DFT results

[r²SCAN with a full core hole] amorphous oxide with a metal composition of In:Ga:Zn = 10:1:1, O atom (of a hydroxyl; neighbours In at 2.14 Å (which has 5 O), In at 2.17 Å (6 O); H at 0.966 Å; 0.97 Å from the defect) at interstitial H (charge +1; as a hydroxyl; nearest metals In at 2.8 Å, Zn at 2.8 Å, In at 2.9 Å, Ga at 3.4 Å and In at 3.7 Å), 1 eV broadening, energy scale calibrated to ZnO's measured peak (remark: such values missed their lab check; a learned potential made the glass; includes a lasting rearrangement of the glass): leading-edge position of the O K-edge XAS at σ_abs = 0.25 Mb = 533.09 eV, center of mass of the O K-edge XAS spectrum between 528 and 548 eV = 539.08 eV, X-ray absorption peak energy Ep (O K edge, 1st of 4 peaks) = 534.7 eV, absorption peak position E_peak at the O K edge (peak 2 of 4) = 536.8 eV, energy position of peak 3 of 4 in the O K-edge absorption spectrum = 538.9 eV, E_peak (O K-edge XAS, peak 4 of 4) = 544.0 eV
[HSE06 ΔSCF on r²SCAN+rVV10 geometries] H-terminated Ge(100)-(2×1) (one H per dimer atom), surface Ge atom (bonded to 3 Ge, and to Si of the adsorbate; level with the adsorbate-free surface's top heavy atom) beside the adsorbed product of the step Ge-H* + Si2Cl6 → Ge-Si(SiCl3)Cl2* + HCl (SiCl3 = trichlorosilyl), coverage 0.78 per nm² (remark: its lab check passed, but had no case like this; a 3p hole stands in for the 3d one; the product may have lower forms): binding energy Eb of the germanium 3d5/2 level with respect to the vacuum level of the surface without adsorbates (calibrated to one measured line) = 33.82 eV, Ge 3d5/2 binding energy shift relative to the substrate peak = 0.11 eV
[LAK with a full core hole on r²SCAN geometries] amorphous In-Ga oxide (In:Ga = 1:2), O atom (of a hydroxyl; neighbours Ga at 1.86 Å (which has 4 O), Ga at 1.88 Å (5 O); H at 0.994 Å; 0.99 Å from the defect) at interstitial H (charge +1; as a hydroxyl; nearest metals Ga at 2.5 Å, Ga at 2.6 Å, Ga at 2.8 Å, Ga at 2.9 Å and In at 3.1 Å), 1 eV broadening, energy scale calibrated to ZnO's measured peak (remark: not checked against measurements; a learned potential made the glass; includes a lasting rearrangement of the glass): O K-edge σ_abs at peak 1 of 3 = 1.13 Mb, cross section at the 2nd of 3 maxima in the O K-edge NEXAFS = 1.13 Mb, O K-edge NEXAFS cross section at the 3rd of 3 maxima = 0.74 Mb
[DFT-r2SCAN] Zn (P63/mmc), cleavage on the (11-20) plane, cut between atomic planes 1.30 Å apart: number of broken bonds per unit area = 54.0 per nm², elastic stiffness C′_33 (x′_3 along the plane normal) = 210 GPa
[r²SCAN+rVV10] hydroxylated monoclinic ZrO2(001), with 7.5 bridging OH per nm², reaction O-H* + TaCl5 → O-TaCl4* + HCl (first ligand exchange), 1.07 nm² cell: position of the slab's highest filled level on the vacuum scale prior to the reaction step = -7.10 eV, lowest unoccupied energy level of the starting slab with respect to vacuum = -2.71 eV, E_HOMO (slab, vs. vacuum, after reaction, any gas product removed) = -7.62 eV, position of the reacted slab's lowest empty electronic state relative to E_vac after release of any product gas = -4.09 eV
[ωB97X-D3(BJ)] gas-phase oxidative addition Ir(MeCp) + Cl2 → Ir(MeCp)Cl2: molar reaction entropy ΔrS at T = 298 K and p = 1 bar = -170.4 J/(mol K), ZPE contribution to the enthalpy of reaction = 10.5 kJ mol⁻¹
[RPBE] N diffusion along the Σ5 (210)[001] symmetric tilt grain boundary in fcc Au (remark: the same calculation in r2SCAN missed its lab check): interstitial N Em ∥ [001] = 0.52 eV
[PBEsol on HSE06 geometries] wurtzite AlN, defect pair of a N interstitial and B at the Al position (N(i)–B(Al)), charge +1, spin 1, about Cs symmetry, nucleus: Al with 4 N at 1.84 to 1.89 Å, 2.66 Å from the atom with the most spin, mean of 2 alike (remark: the ground state is unsure; the isotropic part lacks core polarization): ²⁷Al isotropic hyperfine coupling constant = 29.4 MHz, b(²⁷Al) = (A∥ − A_iso)/2 = 4.52 MHz
[rev-vdW-DF2//r²SCAN+rVV10] bare α-Al2O3(0001), reaction SiH2(NHtBu)2 → SiH2(NHtBu)* + NHtBu* (dissociative adsorption), 1.37 nm² cell (remark: not checked against measurements; other bonds change too): reaction energy ΔE (separated reactants → product) = -3.38 eV
[r²SCAN+rVV10] bare Si(100), with buckled dimers (p(2×2)), reaction SiH2(NHtBu)2 → SiH2(NHtBu)* + NHtBu* (dissociative adsorption), 1.18 nm² cell (remark: its k-points omit Γ, so the gap may be too wide): calculated HOMO–LUMO gap of the thin slab before reaction (including surface states) = 0.45 eV, calculated thin-slab band gap including surface states with the products adsorbed = 0.60 eV
[HISS] 4H-SiC, defect pair of the C vacancy and S at the C position (V(C)–S(C)), on the hexagonal site of C and the quasi-cubic site of C, net spin 1 μB at charge +3 and 0 μB at charge +2 (remark: the pair isn't bound at some charges; this method missed its lab check): E(3+/2+) - E_VBM = 0.89 eV, E_CBM - E(3+/2+) = 2.79 eV
[r²SCAN+rVV10] a shorted capacitor of polar (Pca21) Hf0.5Zr0.5O2 (001) between Au(111) electrodes, 8 cation planes thick, ordered alloy, fcc Au strained to fit the film, abrupt single-domain model, polarization counted from cubic fluorite, polarized from bottom to top, with one O moved from the film's outermost layer into the electrode at the top interface, one per 79 Å², neutral cell (remark: this method missed its lab check; an electrode reconstructed; the defect may be spread over several sites): total-energy change for uptake of that oxygen atom by the electrode = 3.88 eV